Q: What does r2SCAN+rVV10//rev-vdW-DF2 give for CH2CHCHC(ads) on Ni2Al3(10-11) with Al termination (remark: the same calculation in rev-vdW-DF2 missed its lab check)?
A: The formation energy (against CH4(g) and H2(g)) is 3.75 eV.

Task: estimate the HSE06 on r2SCAN geometries result for an O atom (bonded to 3 Ga at 1.84 to 2.14 Å) in amorphous Ga2O3 (a-Ga2O3) (quenched structure 8, no defects) (remark: such values missed their lab check; a learned potential made the glass).
Answer: quadrupole coupling C_Q of ¹⁷O 4.96 MHz